Within r2SCAN+rVV10, the (51-1) surface of Bi2Sn4SiO13 (C2/c) is found to have a surface energy of 1.09 J/m².

Within r²SCAN, the (001) surface plane of Hf12Re5Os4Au5 (P4/mmm, No. 123) is found to have a surface energy of 1.43 J/m².